Calculated properties

compound, system, method, remark, log10 of the forward rate constant in s⁻¹ (200 °C), log10 of the forward rate constant in s⁻¹ (300 °C), log10 of the forward rate constant in s⁻¹ (400 °C)
the reaction H2* → 2 H* on Rh(211) precovered with 2.2 (Cp) per nm², 1.78 nm² cell, harmonic transition-state theory on RPBE//rev-vdW-DF2, "the layer rearranges into a higher form than its reference, and a lower one may exist; it may split as it lands", 4.7, 6.3, 7.4
Ir(cyclo[CH2CHCHCHCHCH])(MeCp)(a) → Ir(MeCp)(a) + cyclo[CH2CHCHCHCHCH](a) on the Ir(111) facet, -, harmonic transition-state theory on RPBE//rev-vdW-DF2, "an adsorbate's ring lies on the surface, and has nearly left its metal; the barrier may be far too high, as the path may not begin at the reactant's lowest pose", 10.9, 11.5, 11.9